Simulation summary

Calculations on a free-standing (112) slab of tetragonal (P42/nmc) Hf0.5Zr0.5O2 with 8 cation layers (indices in the a, b, c = 3.6, 3.6, 5.2 Å setting, Hf/Zr alternating plane by plane, after adsorption of 5 H2O per side per 37 Å² cell) with r²SCAN+rVV10 (remark: not checked against measurements; it may have no barrier to the lower form; only metastable) yield an in-plane cation–anion polar displacement magnitude δ∥ at the film center of 0.037 Å and a magnitude of the cation off-centring relative to the anions, perpendicular to the surface, at the centre of the film of 0.006 Å.